Computed values

[r2SCAN] Al2 Ca1 F2 O8 Sr5 in Fmm2: energy of formation = -3.36 eV/atom
[r2SCAN] Mn5AuS8 in F-43m: energy of formation = -0.80 eV/atom
[r2SCAN+rVV10] S1 Se1 Sn2 in R-3m: energy of formation = -0.43 eV/atom
[r2SCAN] Au2 Mg1 Zr1 in Fm-3m: energy of formation = -0.64 eV/atom
[r2SCAN] Mg2 Ru2 Si1 in P4/mbm: energy of formation = -0.35 eV/atom
[r2SCAN+rVV10] Br5 Cl1 Tc1 Tl2 in I4mm: energy of formation = -0.88 eV/atom
[r2SCAN+rVV10] Ge1 K2 Np1 Te4 in P2/m: energy of formation = -0.94 eV/atom
[r2SCAN] Ag1 Co2 Sn4 in R-3m: energy of formation = 0.09 eV/atom
[r2SCAN] Ag2 Ca1 Ga1 Zn1 in Imm2: energy of formation = -0.22 eV/atom
[r2SCAN+rVV10] Hf3 Nb1 S8 in R-3m: energy of formation = -1.61 eV/atom
[r2SCAN+rVV10] Ag2MnGeSe4 in Pmn21: energy of formation = -0.39 eV/atom
[r2SCAN] Au2 Bi2 Pt1 Sn2 in C2/m: energy of formation = -0.14 eV/atom
[r2SCAN] Cs2 K1 Np1 O5 in Immm: energy of formation = -2.37 eV/atom
[r2SCAN] Au3 Ta1 Zn2 in P4/mmm: energy of formation = -0.17 eV/atom
[r2SCAN+rVV10] C22H20B2F8N4 in P-1: energy of formation = -0.61 eV/atom
[r2SCAN+rVV10] MgSnF4 in C2: energy of formation = -3.11 eV/atom
[r2SCAN] Cr1 Sn2 Zr6 in P-62m: energy of formation = -0.33 eV/atom
[r2SCAN] Li2 Nb4 O13 Sr2 in I4/mmm: energy of formation = -2.99 eV/atom
[r2SCAN] NaHoCr2O8 in I-4m2: energy of formation = -2.41 eV/atom
[r2SCAN+rVV10] K1 Pa1 S4 Y1 in Imma: energy of formation = -1.98 eV/atom
[r2SCAN+rVV10] SrPb2Br6 in C2/m: energy of formation = -1.48 eV/atom
[r2SCAN] Nb2 Pd9 Sb1 in P4/mmm: energy of formation = -0.38 eV/atom
[r2SCAN] ScB2C in Pbam: energy of formation = -0.66 eV/atom
[r2SCAN] Ga1 Rh2 Th1 in P6_3/mmc: energy of formation = -0.92 eV/atom
[r2SCAN] Ni1 Rh1 Ti6 in I4/mmm: energy of formation = -0.31 eV/atom
[r2SCAN] CaEu2NbO6 in P21/c: energy of formation = -3.27 eV/atom
[r2SCAN] Al1 P1 Se1 Zn1 in R3m: energy of formation = -0.79 eV/atom
[r2SCAN] Zr2VFe3 in P63/mmc: energy of formation = -0.14 eV/atom
[r2SCAN+rVV10] Cl6 Fr1 Re1 in C2/c: energy of formation = -1.30 eV/atom
[r2SCAN] Nb1 Sn1 V2 in P4/mmm: energy of formation = -0.11 eV/atom
[r2SCAN+rVV10] CsLaTe4 in P4/nbm: energy of formation = -1.22 eV/atom
[r2SCAN+rVV10] C24H20AsI in I-4: energy of formation = 0.04 eV/atom